Computed values

formation of the ZrCl3⁺/GeH3⁻ ion pair in electron collisions with free Zr(GeH3)Cl3 molecules by r²SCAN-D4//ωB97X-D3(BJ) (remark: not checked against measurements) -> minimum energy thermochemically required for the reaction at 0 K 8.47 eV
H-atom loss on electron ionization of gaseous SiH3(NH2) (products: SiH2(NH2)⁺ + H + 2 e⁻) by PBE0-D3(BJ)//ωB97X-D3(BJ) (remark: not checked against measurements) -> minimum energy thermochemically required for the reaction at 0 K 10.43 eV
gas-phase dissociative ionization e⁻ + Ti(OEt)2 → Ti(OEt)⁺ + OEt + 2 e⁻ by ωB97M-V//ωB97X-D3(BJ) (remark: not checked against measurements; a structure keeps a stray imaginary mode) -> minimum energy thermochemically required for the reaction at 0 K 10.82 eV
gas-phase dissociative ionization e⁻ + EtC≡CEt → CH3CH2CCCH2CH2⁺ (rearranged) + H + 2 e⁻, parent molecule: 3-hexyne by r²SCAN-D4//ωB97X-D3(BJ) -> minimum energy thermochemically required for the reaction at 0 K 10.51 eV
gas-phase dissociative ionization e⁻ + CH3CO → CH2=C=O⁺ + H + 2 e⁻, parent molecule: acetyl radical by ωB97M-V//ωB97X-D3(BJ) (remark: not checked against measurements) -> minimum energy thermochemically required for the reaction at 0 K 11.30 eV
gas-phase dissociative electron attachment e⁻ + c-C4H7F → C4H6F (SMILES F[C]1CCC1) + H⁻, parent molecule: fluorocyclobutane by PBE0-D3(BJ)//ωB97X-D3(BJ) (remark: not checked against measurements) -> minimum energy thermochemically required for the reaction at 0 K 3.43 eV
gas-phase ion-pair formation e⁻ + SeMeCl → SeMe⁺ + Cl⁻ + e⁻ by ωB97M-V//ωB97X-D3(BJ) (remark: not checked against measurements) -> minimum energy thermochemically required for the reaction at 0 K 7.87 eV
the gas-phase dissociative electron attachment e⁻ + SiH2F → SiHF + H⁻ by r²SCAN-D4//ωB97X-D3(BJ) (remark: not checked against measurements) -> minimum energy thermochemically required for the reaction at 0 K 2.05 eV